Simulation summary

| crystal | symmetry | system | theory | remark | result |
|---|---|---|---|---|---|
| Sr-Ag compound SrAg5 | F-43m | under 2 GPa | DFT-PBEsol | doubtful | D(E) averaged from about 0.2 eV below to about 0.2 eV above E_F 0.511 states/eV per atom |
| Ti2MoB2 (titanium molybdenum boride) | P4/mbm | - | rev-vdW-DF2 | - | D(E) averaged from about 0.2 eV below to about 0.2 eV above E_F 0.509 states/eV per atom |
| La6Cu3Ni | Amm2 | -0.5% uniaxial strain along [010] | DFT-PBEsol | - | D(E) averaged from about 0.2 eV below to about 0.2 eV above E_F 1.087 states/eV per atom; elastic strain energy 0.110 meV/atom; longitudinal stress in uniaxial tension (+) or compression (−) -0.270 GPa |
| Ca5Ga | P4/mmm | - | r²SCAN+D3(BJ) | - | D(E) averaged from about 0.2 eV below to about 0.2 eV above E_F 0.888 states/eV per atom |
| Pd-Mg compound Pd5Mg | P-62m | cell parameters taken from Pd5Zn | WC | doubtful | D(E) averaged from about 0.2 eV below to about 0.2 eV above E_F 1.236 states/eV per atom |
| BaAuIn3 | I4mm | - | MS0 | - | D(E) averaged from about 0.2 eV below to about 0.2 eV above E_F 0.383 states/eV per atom |
| Mg-La-Sc compound Mg6LaSc | P4/mmm | - | BLYP | - | D(E) averaged from about 0.2 eV below to about 0.2 eV above E_F 0.602 states/eV per atom |
| ZrMoS3Te | P3m1 | - | r²SCAN+rVV10 | - | D(E) averaged from about 0.2 eV below to about 0.2 eV above E_F 0.450 states/eV per atom |
| delafossite PdCoO2 | R-3m | - | DFT-r2SCAN | - | D(E) averaged from about 0.2 eV below to about 0.2 eV above E_F 0.131 states/eV per atom |
| magnesium silicide | P4/nmm | - | LAK | - | D(E) averaged from about 0.2 eV below to about 0.2 eV above E_F 0.242 states/eV per atom |
| Ag-Ca-Bi compound Ag4CaBi2 | R-3m | - | DFT-PBEsol | - | D(E) averaged from about 0.2 eV below to about 0.2 eV above E_F 0.193 states/eV per atom; second-order elastic constant C11 114.5 GPa; second-order elastic constant C12 53.72 GPa; second-order elastic constant C13 36.73 GPa; second-order elastic constant C33 69.41 GPa; second-order elastic constant C44 4.95 GPa |
| ordered Sn0.25Si0.75 | Cmcm | (001)-plane biaxial strain: -3%, cell clamped out of plane | LAK | - | D(E) averaged from about 0.2 eV below to about 0.2 eV above E_F 0.071 states/eV per atom |